DFT results

r²SCAN run on Li5Cd4Al2VS12 in C2 finished: volume per atom = 21.8 Å3/atom
LDA+U run on Mn2SiO6 in Pnnm, #58 finished: spin-spiral twist rate from the generalised Bloch theorem = 382 ° per nm
r²SCAN run on MgNi3Fe5Cr3O16 in R3m, #160 finished: net spin moment = 0.00 μB/atom
r²SCAN run on RuSiO4 in Pmma, #51 finished: calculated direct band gap = 0.83 eV
HSE06 run on La3NiAlS7 in P63 finished: calculated direct band gap = 3.08 eV
r2SCAN+U run on MgNiFe2Mo2O8 in C2/m finished: bulk modulus = 184 GPa
r2SCAN+U run on FeGa2AlO6 in P-6m2 finished: volume per atom = 10.0 Å3/atom
r2SCAN+U run on Al2RuVO6 in R3 finished: maximum local magnetic moment = 1.55 μB, magnetization = 0.12 T
r²SCAN run on bismuth scandium oxide (Bi2ScO6) in P-62m, #189 finished: E_f = -1.53 eV/atom
r²SCAN run on scandium osmium antimonide (ScOs2Sb) in Fm-3m, #225 finished: bulk modulus = 222 GPa
r²SCAN run on InGe3N3 in P21/c, #14 finished: net spin moment = 0.00 μB/atom
r²SCAN run on PbGe2O6 in Pbcn finished: shear modulus G = 89 GPa, modulus of elasticity in tension = 231 GPa
r2SCAN+rVV10 run on La5Sb4P in P-3m1, #164 finished: volume per atom = 33.3 Å3/atom
r²SCAN run on Lu2Ta3ReRu8OsSn5 in I-4m2, #119, (100) face finished: work function Φ = 4.31 eV
r2SCAN+U run on NiBF6 in P-1, #2 finished: volume per atom = 12.6 Å3/atom
r2SCAN+U run on magnesium hafnium vanadium oxide (Mg2HfV2O6) in Pnma, #62 finished: volume per atom = 10.7 Å3/atom
r²SCAN run on Ti2Zn5Sn intermetallic in P4/mmm, #123 finished: volume per atom = 15.5 Å3/atom
r²SCAN run on lithium zinc arsenide (LiZnAs) in P4/nmm, #129 finished: bulk modulus = 48 GPa
r2SCAN+U run on KBaLaTi2ReO9 in P4mm finished: bulk modulus = 189 GPa
r2SCAN+rVV10 run on PbSn3Te4 in Pm-3m finished: shear modulus G = 29 GPa, modulus of elasticity in tension = 72 GPa
r2SCAN+rVV10 run on CsRb2TlAt4 in R-3m, #166, (12-38) face finished: surface energy = 0.20 J m-2
r2SCAN+rVV10 run on AgSc2O2(PO4) in P42/mcm, #132 finished: volume per atom = 11.9 Å3/atom
r²SCAN run on HfCuAg2 intermetallic in P4/nmm, #129 finished: E_f = -0.02 eV/atom
r²SCAN run on barium yttrium phosphide (Ba3Y2P4) in R3, #146 finished: E_f = -1.33 eV/atom